First-principles data

r2SCAN gives the neutral V_Rh defect (site 2 of 2) in NbFeRh6 (space group P4/mmm, #123) (32 atoms/cell) a DOS near EF (about ±0.4 eV) of 0.815 states/eV per atom, a DOS spin polarization near EF of 2.42 %, a net spin magnetization integrated over the cell of 16.3 μ_B and a maximum spin magnetic moment on a single atom of 3.468 μ_B.